r2SCAN+U predicts that Gd6PuO12 [R-3] has a heat of formation of -3.64 eV atom⁻¹.
r2SCAN+U gives BaMnO2Br [Cmcm] a heat of formation of -2.46 eV atom⁻¹.
r2SCAN+rVV10 gives KCeSeS [R3m] a heat of formation of -2.04 eV atom⁻¹.
r2SCAN meta-GGA gives cesium yttrium plutonium oxide (Cs2YPuO6) [Fm-3m] a heat of formation of -2.64 eV atom⁻¹.
r2SCAN meta-GGA predicts that the Ca-Au-Sn compound Ca2Au7Sn2 [C2/m] has a heat of formation of -0.45 eV atom⁻¹.
r2SCAN+U gives rubidium cobalt fluoride (Rb2CoF4) [I4/mmm] a heat of formation of -2.76 eV atom⁻¹.
r2SCAN meta-GGA predicts that La2Cu2O2TeS [P4mm] has a heat of formation of -2.17 eV atom⁻¹.
r2SCAN meta-GGA gives Cu4BrCl5 [Pmmn] a heat of formation of -0.65 eV atom⁻¹.